Computed values

compound  system  method  remark  zero-point vibrational energy (ZPVE) correction to the adsorption energy of the reactant before it reacts [eV]  zero-point correction to ΔE_rxn, from the separated reactants to the separated products [eV]
Cl-terminated Si(110)  reaction P(SiH3)3(g) + Cl* → P(SiH3)2* + SiH3Cl(g) (exchange with a surface group; the two bonds swap partners) at a surface Si atom, 1.25 nm² simulation cell  r²SCAN+rVV10  includes the strain of a crowded layer  0.00  0.04